Calculated properties

At the DD-RSH-CAM level, a Re-on-Y substitution in orthorhombic YF$_3$ (Pnma) (remark: this charge state isn't settled) shows a nearest-neighbor Re-F distance (charge state +4) of 1.85 Å, a Re displacement from the ideal lattice site, charge state +4 of 0.16 Å, a nearest-neighbor Re-F distance (charge state +3) of 1.86 Å, a Re displacement from the ideal lattice site, charge state +3 of 0.37 Å, a nearest-neighbor Re-F distance (charge state +2) of 1.94 Å and a Re displacement from the ideal lattice site, charge state +2 of 0.17 Å.